DFT results

| formula | symmetry | case | functional | remark | result |
|---|---|---|---|---|---|
| Si-doped m-ZrO₂ (P21/c), 6.25 cat% Si | - | lattice-matched to the polar phase's (111) plane under +2% biaxial strain, own minimum-energy orientation, cation disorder from a single Zr₃₀Si₂O₆₄ SQS | r2SCAN | not checked against measurements | shortest lattice parameter of the pseudocubic cell 4.991 Å; second-longest pseudocubic lattice parameter 5.212 Å; length of the longest pseudocubic cell edge 5.292 Å |
| amorphous InGaZnO4 (cooled at 270 K/ps) | - | Zn atom (bonded to 3 O at 1.85 to 1.96 Å), defect-free, quenched sample 2 | HSE06 on r²SCAN geometries | such values missed their lab check; a learned potential made the glass | ⁶⁷Zn NMR quadrupolar coupling parameter C_Q 53.8 MHz |
| 4H-silicon carbide | - | Cu_C, Wyckoff 2a site, 4-fold coordinated by Si, mean neighbour distance 1.89 Å | HSE06 | less sure for a partly filled d or f shell; the host's gap may be too narrow; this method missed its lab check | trap level Et − Ev (+/0) 1.80 eV; donor ionization energy (+/0) 1.34 eV; acceptor ionization energy (0/−) 2.53 eV; trap depth Ec − Et (0/−) 0.61 eV |
| gas-phase reaction CrO2(OiPr)2 → CrO2H(OiPr) + Me2CO | - | - | transition-state theory on PBE0-D3(BJ) | not checked against measurements | log10 of the high-pressure-limit rate constant in s⁻¹ at 200 °C -7.8; log10 of the high-pressure-limit rate constant in s⁻¹ at 300 °C -4.0; log10 of the high-pressure-limit rate constant in s⁻¹ at 400 °C -1.4 |
| near-interface Si dangling-bond defect backed by one N and two C at nitrided SiO₂ on 4H-SiC(112̄0) | - | 0.6 Å into the 4H-SiC from interface 1, total charge 0, reaction: Si-H → bare Si + H in a nearby bond | r²SCAN + harmonic transition-state theory | one path at one site in one model; the bonds that change differ from those named; only H's modes are counted; no tunnelling; the same calculation in HSE06 missed its lab check | kf,H/kf,D at 125 °C 1.8; kf,H/kf,D at 400 °C 1.6; hydrogen-to-deuterium isotope effect on the backward reaction rate at 125 °C 2.4; hydrogen-to-deuterium isotope effect on the backward reaction rate at 400 °C 1.9 |
| Ge-Ge bond cleavage by HF in the germanium cluster model GeH₂(OH)-GeH₃ in water | - | extra explicit waters: 3, etchant: 1 M, mechanism: associative | LC-ωPBE-D3(BJ)/SMD//B3LYP-D4 | this method missed its lab check; in ωB97M-V/SMD it lies below a neighboring minimum, so is no barrier from that side | ΔG‡ of TS3 (step with 2 H transfers) with respect to the separated reactants at 25 °C 150.3 kJ mol⁻¹ |
| gaseous Ta(NtBu)(NH2)⁻ | - | doublet, anion of: amido(tert-butylimido)tantalum | ωB97X-D3(BJ) | - | shortest Ta–N bond length (central atom to ligand) 1.807 Å; longest centre–ligand distance r_max(Ta–N) 2.050 Å; angle N-Ta-N 141 deg |
| alpha-cristobalite SiO₂ (101) surface carrying 4.9 × 10¹⁴ single silanols/cm² | - | loss peak (mostly the O-H stretch of weakly hydrogen-bonded OH bonded to Si) in the infrared difference spectrum (after less before, reacting groups only, field normal to the surface, 20 cm-1 line width) of the step O-H* + Hf(NEtMe)4 → O-Hf(NEtMe)3* + HNEtMe, 1.6 nm² surface cell | r²SCAN+rVV10 | such values missed their lab check in r2SCAN+rVV10; the product may have lower forms | harmonic wavenumber 3697 1/cm |
| hexagonal SiC (4H, P6₃mc) with 1.3×10²¹ N atoms/cm³ occupying 2.78% of the Si positions | - | ordered array of neutral impurities on quasi-cubic (k) sites, 4 nearest-neighbor C, pure host's r2SCAN lattice, local symmetry C1h, spin-orbit coupling neglected | HSE06 on r²SCAN geometries | not checked against measurements; another form is close in energy, and other methods may prefer it; the valence band edge is ill-defined | theoretical mean energy of the in-gap dopant band (majority spin, VBM = 0) 0.88 eV; theoretical low-energy edge of the spin-majority impurity band (IB) in the forbidden gap, measured from the VB top 0.60 eV; theoretical height of the majority-spin in-gap dopant band top above the VB edge 1.11 eV; occupied fraction of the impurity-derived majority-spin gap states 100 %; degree of localisation on N of the majority-spin impurity band in the gap 34 %; contribution of the atoms neighboring N to the majority-spin in-gap impurity band 32 % |
| NF3 adsorbed on amorphous Al2O3 with 7.2 F per nm² | - | coverage 0.90 per nm², intact | r²SCAN+rVV10 | not checked against measurements; partly dissociated, with a bond stretched by over 18%; one small patch, and a learned potential made the glass; the surface is metastable, as it has a lower form; at best metastable, as a reacted form is lower in r2SCAN+rVV10 | ΔE_ads (negative means binding) -0.57 eV |
| bare C54-TiSi2(001) versus amorphous SiO2 with 4.1 OH per nm² | - | initial uptake of HfCl4 after the inhibitor 3-hexyne (100 Pa; a full layer wherever it stays), precursor at 10 Pa | transition-state theory on optB88-vdW//r²SCAN+rVV10 (no better than guessing on published processes) | r2SCAN+rVV10 missed its lab check on sticking probabilities; first steps on ideal surfaces, not a film's selectivity; one patch of a glass that a learned potential made; the limits are for a further step that takes 1 s or no time; the slab has a lower form; this approach missed its lab check on selectivity; uptake on TiSi2(001) is rough | lower limit of log10 of the uptake rate on TiSi₂(001) over that on SiO₂ at 150 °C -26.8; lower limit of log10 of the uptake rate on TiSi₂(001) over that on SiO₂ at 250 °C -25.1; lower limit of log10 of the uptake rate on TiSi₂(001) over that on SiO₂ at 350 °C -23.8; upper limit of the common logarithm of the ratio of the uptake rate on the (001) surface of TiSi₂ to that on SiO₂ at 150 °C -15.7; upper limit of the common logarithm of the ratio of the uptake rate on the (001) surface of TiSi₂ to that on SiO₂ at 250 °C -13.6; upper limit of the common logarithm of the ratio of the uptake rate on the (001) surface of TiSi₂ to that on SiO₂ at 350 °C -12.0 |
| F on O's site in a stack of amorphous HfO2 between W(110) electrodes with 6.2 more O per nm² | - | 9.5 Å from the electrode's outer plane at interface 1, in the amorphous HfO2, at a site bonded to 4 Hf, 8.8×10¹³ per cm² | LAK | one site in one model; includes a wider rearrangement of the stack; not checked against measurements | defect formation energy, EF set by the metal electrode, μ from the total energies of the F₂ and O₂ molecules -0.15 eV |
| isomerization of adsorbed cyclo[BBB] to adsorbed open-chain BBB on the (211) surface of rhodium | - | - | r²SCAN+rVV10//rev-vdW-DF2 | not checked against measurements; the surface itself rearranges; the slab's lower magnetic state isn't used | energy of reaction with all species adsorbed separately -0.85 eV |
| amorphous HfO₂ with 6.7×10¹⁴ OH/cm² | - | reaction MeSH → SMe* + H* (by S-H scission; MeSH = methanethiol), 1.19 nm² periodic slab, gas held at 10 Pa | transition-state theory on ωB97M-V//r²SCAN+rVV10 | r2SCAN+rVV10 missed its lab check on sticking probabilities; one patch of a glass that a learned potential made; other bonds change too; the product can fall back, so it assumes a further step that takes 1 s; with estimated vibrations | log10(net TOF / s⁻¹) at 150 °C, without competing reactions -4.7; log10(net TOF / s⁻¹) at 250 °C, without competing reactions -6.2; log10(net TOF / s⁻¹) at 350 °C, without competing reactions -7.1; log10(net TOF / s⁻¹) at 450 °C, without competing reactions -7.8 |
| I41/amd TiO₂ (anatase) as a freestanding (101) slab 4 cation layers thick | - | 2×1 lateral supercell (A = 39 Å²), top and bottom surfaces each carrying 2 HCl | r²SCAN+rVV10 | not checked against measurements | ECN of cation layer 1 from each surface, averaged over the two sides 5.9; ECN of cation layer 2 from each surface, averaged over the two sides 5.9 |
| a-InGaZnO (In:Ga:Zn = 2:3:1) | - | Ga atom (neighbours O at 1.84, 2.00, 2.03 and 2.10 Å; H at 1.61 Å; nearest metal In at 3.08 Å; 1.61 Å from the defect) at an O vacancy holding one H (charge +1; as H on metal; the missing O was bonded to 1 In and 2 Ga; nearest metals Ga at 1.8 Å, In at 2.2 Å, Ga at 2.9 Å, Ga at 3.4 Å and Ga at 3.6 Å) | r²SCAN ΔSCF | not checked against measurements; a learned potential made the glass; includes a lasting rearrangement of the glass; without the cell's charged background, about 0.2 eV higher per unit of positive charge | EB(Ga 2p) − ⟨EB(Ga 2p, defect-free film)⟩ 0.28 eV |
| B in place of one N atom 2.1 Å below the TiN(100) surface | - | - | rev-vdW-DF2 | this method missed its lab check on pure metals | substitution energy (B taken from gaseous BH3 minus 3/2 H2, N returned to gaseous NH3 minus 3/2 H2) 0.63 eV; impurity segregation energy, E(this site) − E(same site type 4.3 Å deep) -0.14 eV |
| bixbyite indium(III) oxide | - | Fe_In, at the In site with 6 O neighbors (average distance 2.18 Å), spin moment 3 μB in the +2 charge state and 4 μB in the +1 charge state, with the +1 charge state in a metastable structure | HISS | - | generalized coordinate change ΔQ, charge states +2/+1 2.45 amu^½ Å; largest atomic displacement between the +2 and +1 charge states 0.26 Å |
| the reaction Al(CH3)3I* → Al(CH3)2I* + CH3* on Al-terminated θ-CuAl2(001) | - | - | harmonic transition-state theory on r²SCAN+rVV10//rev-vdW-DF2 | the same calculation in rev-vdW-DF2 missed its lab check on barriers | log₁₀ of the forward rate constant kf (s⁻¹) at 200 °C 8.2; log₁₀ of the forward rate constant kf (s⁻¹) at 300 °C 9.1; log₁₀ of the forward rate constant kf (s⁻¹) at 400 °C 9.7; log10(k_rev/s⁻¹) at 300 °C, per site at unit coverages 3.9 |
| Ru | P63/mmc | interstitial S at the basal ⟨a⟩ edge dislocation, Burgers vector 1/3⟨11-20⟩, line along ⟨1-100⟩, glide plane (0001), one defect per 9.3 Å of line | PBEsol | the same calculation in r2SCAN missed its lab check in other metals | Eb to the dislocation, positive if attractive 5.17 eV |
| a single Ru adatom on one layer of pseudomorphic Ta on Mo(110) | - | - | r²SCAN+rVV10 | not checked against measurements; the added element's arrangement is assumed | lowest hopping diffusion barrier 0.708 eV |
| silicon dangling bond with two N neighbors and one O neighbor, near the interface between Si(001) and Si₂N₂O | - | 3.4 angstroms inside the Si₂N₂O (amorphous) from interface 2 | HISS | one site in one model; shallow levels aren't counted | charge state stable for all Fermi levels in the Si band gap 1 e |
| Mo(cyclo[CCHCHCHCH])Cp adsorbed on Si-terminated Mo3Si(110) | - | - | r²SCAN+rVV10//rev-vdW-DF2 | the same calculation in rev-vdW-DF2 missed its lab check | formation energy, ΔE_form, using solid Mo, CH₄ gas and H₂ gas as references 11.13 eV |
| monoclinic arsenic tritelluride | - | Y_As, Wyckoff position 4i, 3-fold coordinated by Te, average bond length 2.67 Å | DD-RSH-CAM | a lower state may be missing; this method missed its lab check | only stable charge state 0.00 e |